{"compound": "LiCr2O4", "space_group": "Pmn21", "method": "r²SCAN+U", "net moment [μB per atom]": 0.71}
{"compound": "ZrYbO3", "space_group": "R-3, No. 148", "method": "r2SCAN", "net moment [μB per atom]": 0.00}
{"compound": "NaBH4", "space_group": "P42/nmc", "method": "r2SCAN", "net moment [μB per atom]": 0.00}
{"compound": "TlNaSe2", "space_group": "I4/mcm, No. 140", "method": "HSEsol", "net moment [μB per atom]": 0.00}